Within rev-vdW-DF2//r2SCAN+rVV10, the reaction [C4H9S]* + MoO2Cl2 → Cl* + [C4H9S]MoO2Cl at a full inhibitor layer of butanethiol (bound by BuSH + OH* → C4H9S* + H2O; 3.1 per nm²), less one molecule per cell, on amorphous Ta2O5 surface with an OH density of 4.7 nm⁻² (1.27 nm² cell) (remark: not checked against measurements; one patch of a glass that a learned potential made; the slab has a lower form) is found to have a transition-state energy (relative to the separated reactants) of -0.48 eV, an activation barrier (from the adsorbed state) of 0.24 eV, a reaction energy (from the separated reactants to the adsorbed products) of -0.93 eV and a reaction energy (from the separated reactants to the separated products) of -0.05 eV.

Within r2SCAN on r2SCAN+rVV10 geometries, the reaction Si-O + HF → Si-F + H-O of one molecule with one Si-O bond in OSG network (SiCOH) of composition Si27C18O45H54 with 1.5 silicon atoms per CH3 group (mean over 3 typical bonds) (remark: barely checked against measurements; the glass is a bond-switching model; probably about 0.2 eV too low, to judge by coupled cluster on molecules) is found to have a transition-state energy (relative to the free gas and the empty glass) of 1.03 eV and an activation barrier (from the molecule's lowest state beside the bond) of 1.13 eV.

The reaction [C2H3O2]* + Mo(PhEt)2 → [C2H3O2]Mo(PhEt)* + PhEt (Mo(PhEt)2 = bis(ethylbenzene)molybdenum) at a full inhibitor layer of acetic acid (bound by AcOH + OH* → C2H3O2* + H2O; 5.4 per nm²), less one molecule per cell, on amorphous Al2O3 surface with an OH density of 7.2 nm⁻² (1.11 nm² cell) was studied in rev-vdW-DF2//r2SCAN+rVV10 (remark: not checked against measurements; a higher saddle may lie on the way; an unconfirmed saddle; one patch of a glass that a learned potential made; the reference layer relaxed to a lower form; the slab has a lower form), where its transition-state energy (relative to the separated reactants) equals 0.92 eV and its activation barrier (from the adsorbed state) equals 1.49 eV.

Within HSE06-D3(BJ)//r2SCAN+rVV10, the reaction O-[C4H12NSi]* + Hf(MeCp)2Me(OMe) → O-Hf(MeCp)2(OMe)* + [C4H12NSi]Me (Hf(MeCp)2Me(OMe) = methoxo(methyl)bis(methylcyclopentadienyl)hafnium) at a full inhibitor layer of bis(dimethylamino)dimethylsilane (bound by SiMe2(NMe2)2 + H* → SiC4H12N* + C2H7N; 2.1 per nm²) on amorphous SiO2 surface with an OH density of 4.1 nm⁻² (1.45 nm² cell) (remark: not checked against measurements; a higher saddle may lie on the way; an unconfirmed saddle; one patch of a glass that a learned potential made; the slab has a lower form) is found to have a transition-state energy (relative to the separated reactants) of 1.98 eV and an activation barrier (from the adsorbed state) of 2.99 eV.

The reaction Ru(dmbd)(CO)3 → Ru(dmbd)(CO)2* + CO (Ru(dmbd)(CO)3 = tricarbonyl(2,3-dimethylbutadiene)ruthenium) at a full inhibitor layer of acetic acid (bound by AcOH + NH2* → C2H3O2* + NH3; 4.3 per nm²), less one molecule per cell, on a-Si3N4 with 4.3 NH2/nm² and 4.3 NH/nm² (1.16 nm² cell) was studied in HSE06-D3(BJ)//r2SCAN+rVV10 (remark: not checked against measurements; an unconfirmed saddle; its edge-sharing tetrahedra may be unusually reactive; one patch of a glass that a learned potential made; the slab has a lower form), where its transition-state energy (relative to the separated reactants) equals 1.37 eV, its activation barrier (from the adsorbed state) equals 2.20 eV and its shift of the transition-state energy by the inhibitor (inhibited less uninhibited surface, each at its best site) equals 0.33 eV.

Within rev-vdW-DF2//r2SCAN+rVV10, the reaction [C4H8S]H* + RuO4 → [C4H8S]ORuO2(OH)* at a full inhibitor layer of butanethiol (bound by BuSH → C4H9S* + ½ H2; 6.1 per nm²) on clean Cu(111) (1.48 nm² cell) (remark: not checked against measurements; an unconfirmed saddle) is found to have a transition-state energy (relative to the separated reactants) of 0.48 eV.

The reaction HfCp(NMe2)3 → Hf(C5H5)(NMe2)2* + NMe2* (HfCp(NMe2)3 = (cyclopentadienyl)tris(dimethylamido)hafnium) at a full inhibitor layer of pyrrole (bound by pyrrole → C4H4N* + ½ H2; 4.7 per nm²) on clean W(110) (1.48 nm² cell) was studied in r2SCAN+rVV10 (remark: not checked against measurements; a structure isn't fully relaxed; from a constrained structure, not a true saddle), where its transition-state energy (relative to the separated reactants) equals 4.47 eV, its activation barrier (from the adsorbed state) equals 5.53 eV and its shift of the transition-state energy by the inhibitor (inhibited less uninhibited surface, each at its best site) equals 7.44 eV.

Within RPBE//r2SCAN+rVV10, the reaction Ru(chd)(CO)3 → Ru(chd)(CO)2* + CO* (with further changes of bonds; Ru(chd)(CO)3 = tricarbonyl(1,3-cyclohexadiene)ruthenium) on clean C54-TiSi2(001) surface (1.57 nm² cell) (remark: r2SCAN+rVV10 missed its lab check on barriers; other bonds change too; the slab has a lower form) is found to have a transition-state energy (relative to the separated reactants) of 0.17 eV.

Within rev-vdW-DF2 on r2SCAN+rVV10 geometries, the reaction Hf-O + H2 → Hf-H + H-O of one molecule with one Hf-O bond in HfO2 glass (lowest found in a search over such bonds) (remark: barely checked against measurements; a learned potential made the glass; probably about 0.2 eV too low, to judge by coupled cluster on molecules; the search is unsure in glasses with a metal; the attacked bond doesn't fully break; a higher saddle may lie on the way) is found to have a transition-state energy (relative to the free gas and the empty glass) of 0.70 eV.

Within rev-vdW-DF2//r2SCAN+rVV10, the reaction MoCl5 → MoCl4* + Cl* at a full inhibitor layer of pivalic acid (bound by tBuCOOH → C5H9O2* + ½ H2; 3.9 per nm²) on bare TiN(100) (1.78 nm² cell) (remark: not checked against measurements; an unconfirmed saddle; the reference layer relaxed to a lower form) is found to have a transition-state energy (relative to the separated reactants) of 0.57 eV and a shift of the transition-state energy by the inhibitor (inhibited less uninhibited surface, each at its best site) of 5.40 eV.

Within r2SCAN+rVV10, the reaction Ru(PhEt)(Et-chd) → C16H21Ru* + H* (by C-H scission; Ru(PhEt)(Et-chd) = (1-ethyl-1,4-cyclohexadiene)(ethylbenzene)ruthenium) on bare Pt(111) (1.07 nm² cell) (remark: this method missed its lab check on barriers; crowded by its periodic images; its electronic state is in doubt) is found to have a transition-state energy (relative to the separated reactants) of -2.80 eV.

The reaction Hf(NEtMe)4 → Hf(NEtMe)3* + NEtMe* (Hf(NEtMe)4 = tetrakis(ethylmethylamido)hafnium) at a full inhibitor layer of 3-hexyne (bound by hexyne → C6H9* + ½ H2; 3.2 per nm²) on clean Ru(0001) (1.57 nm² cell) was studied in optB88-vdW//r2SCAN+rVV10 (remark: not checked against measurements; from a constrained structure, not a true saddle; the inhibitors move aside, over an unknown barrier), where its transition-state energy (relative to the separated reactants) equals 3.71 eV, its activation barrier (from the adsorbed state) equals 4.77 eV and its shift of the transition-state energy by the inhibitor (inhibited less uninhibited surface, each at its best site) equals 6.02 eV.

Within rev-vdW-DF2//r2SCAN+rVV10, the reaction Ru(EtCp)2 → C14H17Ru* + H* (by C-H scission; Ru(EtCp)2 = bis(ethylcyclopentadienyl)ruthenium) at a full inhibitor layer of pyridine (bound by pyridine → C5H4N* + ½ H2; 4.6 per nm²), less one molecule per cell, on clean Mo(110) (1.54 nm² cell) (remark: not checked against measurements; the inhibitors move aside, over an unknown barrier) is found to have a transition-state energy (relative to the separated reactants) of 0.33 eV, an activation barrier (from the adsorbed state) of 1.13 eV, a shift of the transition-state energy by the inhibitor (inhibited less uninhibited surface, each at its best site) of 3.03 eV and a reaction energy (from the separated reactants to the adsorbed products) of -0.61 eV.

Within ωB97M-V//r2SCAN+rVV10, the reaction [C2H3O2]* + Ru(tmm)(CO)3 → [C2H3O2]Ru(tmm)(CO)2* + CO (Ru(tmm)(CO)3 = tricarbonyl(trimethylenemethane)ruthenium) at a full inhibitor layer of acetic acid (bound by AcOH + OH* → C2H3O2* + H2O; 4.1 per nm²) on amorphous TiO2 with 4.1 OH per nm² (1.46 nm² cell) (remark: not checked against measurements; an unconfirmed saddle; one patch of a glass that a learned potential made) is found to have a transition-state energy (relative to the separated reactants) of 0.96 eV and an activation barrier (from the adsorbed state) of 1.81 eV.

Within rev-vdW-DF2//r2SCAN+rVV10, the reaction O-[C3H9Si]* + Ru(EtCp)2 → O-Ru(EtCp)* + [C3H9Si]EtCp (Ru(EtCp)2 = bis(ethylcyclopentadienyl)ruthenium) at a full inhibitor layer of (dimethylamino)trimethylsilane (bound by SiMe3(NMe2) + H* → SiC3H9* + C2H7N; 2.5 per nm²), less one molecule per cell, on disordered RuO2 on Ru(0001) with an OH density of 3.8 nm⁻² (ruthenium native-oxide model) (1.57 nm² cell) (remark: not checked against measurements; a structure isn't fully relaxed; from a constrained structure, not a true saddle; its electronic state is in doubt; one patch of a glass that a learned potential made; other bonds change too) is found to have a transition-state energy (relative to the separated reactants) of 2.90 eV and an activation barrier (from the adsorbed state) of 3.66 eV.

The reaction Si-C + H2 → Si-H + H-C of one molecule with one Si-C bond in amorphous Si-O-C network in which 9% of the atoms are C and none are H (model stoichiometry Si42C10O64) (at one 1.89 Å bond picked as typical, with the attacked Si bonded to 2 O and 2 C, and the leaving C to 4 Si at angles of 84°, 103° and 112° to the bond) was studied in r2SCAN on r2SCAN+rVV10 geometries (remark: barely checked against measurements; the glass is a bond-switching model; other bonds change too; probably about 0.2 eV too low, to judge by coupled cluster on molecules), where its transition-state energy (relative to the free gas and the empty glass) equals 3.16 eV and its activation barrier (from the molecule's lowest state beside the bond) equals 2.83 eV.

Within optB88-vdW//r2SCAN+rVV10, the reaction [C5H14NSi]* + HfCl4 → Cl* + [C5H14NSi]HfCl3* at a full inhibitor layer of (dimethylamino)trimethylsilane (bound by SiMe3(NMe2) → SiC5H14N* + ½ H2; 2.0 per nm²) on clean Co(0001) (1.47 nm² cell) (remark: not checked against measurements; the top may be a constrained point on the way into the layer) is found to have a transition-state energy (relative to the separated reactants) of -0.71 eV.

Within rev-vdW-DF2//r2SCAN+rVV10, the reaction MoCl5 → MoCl4* + Cl* at a full inhibitor layer of aniline (bound by aniline → C6H6N* + H*; 2.7 per nm²) on adsorbate-free (010) face of NiSi (Miller indices referred to the Pnma cell with b shortest) (1.13 nm² cell) (remark: not checked against measurements; an unconfirmed saddle; the slab has a lower form) is found to have a transition-state energy (relative to the separated reactants) of -1.85 eV and an activation barrier (from the adsorbed state) of 0.20 eV.

Within r2SCAN+rVV10, the reaction O-[C3H9Si]* + MoCl5 → O-MoCl4* + [C3H9Si]Cl at a full inhibitor layer of (dimethylamino)trimethylsilane (bound by SiMe3(NMe2) + H* → SiC3H9* + C2H7N; 2.8 per nm²) on Cu2O(100) with 5.6 bridging OH/nm² (model of native copper oxide) (1.43 nm² cell) (remark: not checked against measurements; an unconfirmed saddle) is found to have a transition-state energy (relative to the separated reactants) of 1.30 eV.

The reaction OH* + aniline → NHPh* + H2O on hydroxylated monoclinic ZrO2(-111), with 4.5 bridging OH per nm² (1.33 nm² cell) was studied in r2SCAN+rVV10 (remark: this method missed its lab check on barriers), where its transition-state energy (relative to the separated reactants) equals -1.17 eV.

The reaction Hf-O + H2O → Hf-OH + H-O of one molecule with one Hf-O bond in Hf2Si2O5N2 glass (mean over 3 typical bonds) was studied in rev-vdW-DF2 on r2SCAN+rVV10 geometries (remark: barely checked against measurements; a learned potential made the glass; probably about 0.2 eV too low, to judge by coupled cluster on molecules; the search is unsure in glasses with a metal; many such bonds gave no path; at some sites the attacked bond doesn't fully break; a higher saddle may lie on the way; at some sites a higher saddle may lie on the way), where its transition-state energy (relative to the free gas and the empty glass) equals 1.18 eV.

Within r2SCAN on r2SCAN+rVV10 geometries, the reaction Si-O + HBr → Si-Br + H-O of one molecule with one Si-O bond in CH2-bridged OSG (SiCOH) with CH2 at 25% of the bridging sites (modeled as Si32C16O48H32) (at one 1.62 Å bond picked for a low product, with the attacked Si bonded to 4 O, and the leaving O to 2 Si at an angle of 131° to the bond) (remark: barely checked against measurements; the glass is a bond-switching model; probably about 0.2 eV too low, to judge by coupled cluster on molecules; the highest of 2 saddles) is found to have a transition-state energy (relative to the free gas and the empty glass) of 1.80 eV and an activation barrier (from the molecule's lowest state beside the bond) of 1.96 eV.

Within PBE0-D3(BJ) on r2SCAN+rVV10 geometries, the reaction P-O + HF → P-F + H-O of one molecule with one P-O bond in B- and P-doped silica glass with B:P:Si = 3:2:14 (simulated as Si28B6P4O75) (mean over 3 typical bonds) (remark: barely checked against measurements; the glass is a bond-switching model; probably about 0.2 eV too low, to judge by coupled cluster on molecules; the H passes by way of another atom; at some sites a higher saddle may lie on the way) is found to have a transition-state energy (relative to the free gas and the empty glass) of 1.02 eV and an activation barrier (from the molecule's lowest state beside the bond) of 1.51 eV.

Within HSE06-D3(BJ)//r2SCAN+rVV10, the reaction Ru(EtCp)2 → C14H17Ru* + H* (by C-H scission; Ru(EtCp)2 = bis(ethylcyclopentadienyl)ruthenium) on amorphous WO3 with 4.1 OH per nm² (a model of tungsten's native oxide) (1.46 nm² cell) (remark: r2SCAN+rVV10 missed its lab check on barriers; a higher saddle may lie on the way; an unconfirmed saddle; its electronic state is in doubt; one patch of a glass that a learned potential made) is found to have a transition-state energy (relative to the separated reactants) of 0.51 eV.

The reaction Si-CH3 + CH3OH → Si-OCH3 + CH4 of one molecule with one Si-CH3 bond in a-SiCN:H (39 at.% H, Si36N22C28H54) (lowest found in a search over such bonds) was studied in r2SCAN+rVV10 (remark: barely checked against measurements; the glass is a bond-switching model; probably about 0.2 eV too low, to judge by coupled cluster on molecules), where its transition-state energy (relative to the free gas and the empty glass) equals 1.21 eV.

Within PBE0-D3(BJ) on r2SCAN+rVV10 geometries, the reaction Si-C + HF → Si-F + H-C of one molecule with one Si-C bond in non-crystalline SiOCN with 11 atom % H (represented by Si40O40N18C10H14) (at one 1.86 Å bond picked as typical, with the attacked Si bonded to 2 O, 1 N and 1 C, and the leaving C to 2 H and 2 Si at angles of 109°, 110° and 112° to the bond) (remark: barely checked against measurements; the glass is a bond-switching model; probably about 0.2 eV too low, to judge by coupled cluster on molecules) is found to have a transition-state energy (relative to the free gas and the empty glass) of 1.51 eV and an activation barrier (from the molecule's lowest state beside the bond) of 1.61 eV.